Simulation summary

Au2SeCl2 in P-1 | PBEsol | lowest optical-branch frequency at the BZ center (negative for an imaginary mode): 32.59 cm-1
ScTiCo2 in Fm-3m | MACE-MPA-0 (machine-learned potential) | lowest optical-branch frequency at the BZ center (negative for an imaginary mode): 174.9 cm-1
Bi2S2Se in R-3m | LDA | lowest optical-branch frequency at the BZ center (negative for an imaginary mode): 45.81 cm-1
SrPtZn in P-62m | LDA | lowest optical-branch frequency at the BZ center (negative for an imaginary mode): 61.45 cm-1
Mg2NiAg in Fm-3m | EAM (force field) | lowest optical-branch frequency at the BZ center (negative for an imaginary mode): 117.6 cm-1
WMoSeTe3 in Pmn21 | rVV10 | lowest optical-branch frequency at the BZ center (negative for an imaginary mode): 21.12 cm-1
In3Ga2Te3Se2 in I4/mmm | r2SCAN | lowest optical-branch frequency at the BZ center (negative for an imaginary mode): 25.73 cm-1
Au5Ag4Al in P4/mmm | PET-MAD-S 1.6 (machine-learned potential) | lowest optical-branch frequency at the BZ center (negative for an imaginary mode): 27.66 cm-1
Fe3PdNi6 in P21/m | EAM (force field) | lowest optical-branch frequency at the BZ center (negative for an imaginary mode): 78.08 cm-1
NaSnF2Br in P21/m | PBEsol | lowest optical-branch frequency at the BZ center (negative for an imaginary mode): 47.64 cm-1
Pt5Al in C2/m | SevenNet-l3i5 (machine-learned potential) | lowest optical-branch frequency at the BZ center (negative for an imaginary mode): 32.43 cm-1
Nb4B2SnGe in P-6m2 | PET-OMat-S (machine-learned potential) | lowest optical-branch frequency at the BZ center (negative for an imaginary mode): 88.70 cm-1
Ti3IrRh2 in P4/mmm | PBEsol | lowest optical-branch frequency at the BZ center (negative for an imaginary mode): 71.09 cm-1
Ga3Al2NP4 in Cm | SevenNet-0 (machine-learned potential) | lowest optical-branch frequency at the BZ center (negative for an imaginary mode): 78.56 cm-1
Zr4CN in I41md | PET-OMat-S (machine-learned potential) | lowest optical-branch frequency at the BZ center (negative for an imaginary mode): 56.46 cm-1
MgYPdAg in F-43m | MACE-MPA-0 (machine-learned potential) | lowest optical-branch frequency at the BZ center (negative for an imaginary mode): 59.63 cm-1
Ti5MoRu4 in P4/mmm | PBEsol | lowest optical-branch frequency at the BZ center (negative for an imaginary mode): 64.69 cm-1
SrCu3Si2 in P63/mmc | PET-MAD-S 1.6 (machine-learned potential) | lowest optical-branch frequency at the BZ center (negative for an imaginary mode): 21.48 cm-1
Co3Sn4 in R-3m | PET-OMat-S (machine-learned potential) | lowest optical-branch frequency at the BZ center (negative for an imaginary mode): 88.57 cm-1
CaZnGe in P-62m | SevenNet-l3i5 (machine-learned potential) | lowest optical-branch frequency at the BZ center (negative for an imaginary mode): 73.54 cm-1
Ru4FeGa5 in P4/mmm | r2SCAN (remark: doubtful) | lowest optical-branch frequency at the BZ center (negative for an imaginary mode): -112.3 cm-1
CoCu7 in P21/m | PBEsol | lowest optical-branch frequency at the BZ center (negative for an imaginary mode): 45.24 cm-1
RuPdAs in F-43m | PBEsol | lowest optical-branch frequency at the BZ center (negative for an imaginary mode): 212.7 cm-1
Sc6AgTe2 in P-62m | PET-OMat-S (machine-learned potential) | lowest optical-branch frequency at the BZ center (negative for an imaginary mode): 74.41 cm-1